Experimentally, MgTe (hexagonal, P63mc) has a density of 3.86 g/cm³. At the r2SCAN level, MgTe in Fm-3m shows a crystal density of 4.804 g/cc, a mean NN distance of 2.972 Å, a cell length a of 5.944 Å and a shortest Mg–X distance (X any atom) of 2.972 Å.
At the r2SCAN level, SrYAl₄ in No. 216 (-0.5% equibiaxial strain in (110)) shows a crystal density of 3.666 g/cc, a mean NN distance of 2.986 Å, a shortest Al–neighbor distance in the first coordination shell of 2.820 Å, a longest Al bond length in the first coordination shell of 2.860 Å and an εzz (z normal to the (110) plane) of 0.271 %.
According to rVV10, Pt2S2ClF3 in P1 has a crystal density of 6.056 g/cc, a mean NN distance of 1.958 Å, a cell length a of 3.902 Å, a cell parameter along the b axis of 6.153 Å, a lattice constant c of 6.575 Å and a d_avg (S site to first-shell neighbours) of 1.701 Å.
At the r2SCAN level, ZrTaC in P21/m shows a crystal density of 10.26 g/cc, a mean NN distance of 2.225 Å, a cell length a of 5.142 Å, a cell parameter along the b axis of 3.183 Å, a lattice constant c of 5.621 Å and a β (conventional cell) of 91.58 °.